Calculated properties

Within DFT (r2SCAN), the copper zirconium telluride CuZrTe2 in P-3m1, trigonal is found to have a formation energy from the elements of -0.6 eV per atom.

the lead lanthanum iodide PbLa4I5 in C2/m, monoclinic was studied in PET-MAD, Reuss's bound at 300 K, on a structure that the potential relaxed and DFT didn't, where its Reuss-averaged bulk modulus BR at 300 K (ML potential) equals 21.6 GPa.